Crystal  Symmetry  Theory  Average volume per atom [Å³ per atom]
AlMg2Pd2  C2/m, #12  PBEsol  17.2